compound & symmetry & case & functional & shortest P-Si distance [Å] & shortest P-Co distance [Å] & distance of P from the nearest ideal Si site (a vacated one) [Å] \\
\hline
CoSi2 & Fm-3m & P migration by the interstitial mechanism, at rest P takes a site of Co and pushes that atom out, at the highest saddle for diffusion in three dimensions, P next to 3 Si and 3 Co, host Si displaced off the lattice sites & r²SCAN & 2.04 & 2.08 & 1.09 \\